First-principles data

| Crystal | Case | Method | Remark | Result |
|---|---|---|---|---|
| bare RuAl (110) substrate | surface Ru atom (bonded to 6 Al and 4 Ru, and to Mg of the adsorbate; level with the adsorbate-free surface's top heavy atom; one of 2 alike) beside reacted MgCp2 (split into C5H5Mg (on Al and Ru) and C5H5 (on Ru)), 1.00 nm⁻² coverage | RPBE ΔSCF on r2SCAN+rVV10 geometries | its lab check passed, but had no case like this; its calibration, in a metal, may not carry over; other products may be lower | Ru 3d5/2 core-level binding energy (CLBE, Fermi-level reference, aligned to one measured peak) 278.56 eV |
| O-precovered Ru(0001) (0.25 ML, hcp sites, 2×2) | surface Ru atom (bonded to O and 9 Ru, and to Cl of the adsorbate; 1.1 Å below the adsorbate-free surface's top heavy atom; one of 2 alike) beside intact adsorbed BCl3, 0.99 nm⁻² coverage | RPBE ΔSCF on r2SCAN+rVV10 geometries | its lab check passed, but had no case like this; at best metastable, as a reacted form is lower | Ru 3d5/2 core-level binding energy (CLBE, Fermi-level reference, aligned to one measured peak) 280.10 eV; Ru 3d5/2 core-level shift with respect to the substrate line 0.11 eV |
| bare W(110) | Ru atom (in C8H8O2Ru; bonded to 6 C, and to 2 W of the surface) of reacted tricarbonyl(1,3-cyclohexadiene)ruthenium (split into C8H8O2Ru (on W) and CO (on W)), coverage 0.88 per nm² | r2SCAN ΔSCF on r2SCAN+rVV10 geometries | its lab check passed, but had no case like this; its calibration, in a metal, may not carry over; other products may be lower; less sure for a transition metal in a compound | Ru 3d5/2 core-level binding energy (CLBE, Fermi-level reference, aligned to one measured peak) 280.13 eV |
| bare Ir(111) slab | Ru atom (bonded to H and 10 C) of intact adsorbed Ru(EtCp)2, 0.98 nm⁻² coverage | r2SCAN ΔSCF on r2SCAN+rVV10 geometries | its lab check passed, but had no case like this; partly dissociated, with a bond stretched by over 18%; its calibration, in a metal, may not carry over; at best metastable, as a reacted form is lower; less sure for a transition metal in a compound | Ru 3d5/2 core-level binding energy (CLBE, Fermi-level reference, aligned to one measured peak) 280.91 eV |
| bare Cu(111) | Ru atom (in O3Ru; bonded to 3 O, and to 2 Cu of the surface) of the adsorbed product of the step RuO4 → RuO3* + O*, coverage 1.14 per nm² | PBEsol ΔSCF on r2SCAN+rVV10 geometries | its lab check passed, but had no case like this; its calibration, in a metal, may not carry over; the product may have lower forms; less sure for a transition metal in a compound | Ru 3d5/2 core-level binding energy (CLBE, Fermi-level reference, aligned to one measured peak) 281.12 eV |